Formula; Case; Functional; Remark; IIR per cell (E ⊥ surface) [km/mol]
Q³ α-cristobalite SiO₂(101) surface (4.9 SiOH nm⁻²); "band of the Si-O stretch of O bonded to Hf and Si (mixed with the Hf-O stretch of O bonded to Hf and Si; one mode per cell) at the reacting site before the step O-HfCl3* + H2Se → O-HfCl2(SeH)* + HCl (earlier: HfCl4 binds at O-H and loses Cl as HCl), cell covering 1.6 square nanometres"; r2SCAN+rVV10; not checked against measurements; 340